crystal, symmetry, case, method, Seebeck coefficient at 300 K (doping 1e+18 per cm³) [μV/K], Seebeck coefficient at 300 K (doping 1e+19 per cm³) [μV/K], Seebeck coefficient at 300 K (doping 1e+20 per cm³) [μV/K], Seebeck coefficient at 300 K (doping 1e+21 per cm³) [μV/K]
Sr7HfB6O18, R-3, electrons as charge carriers, HSE06 with spin–orbit coupling, -429, -236, -82, -9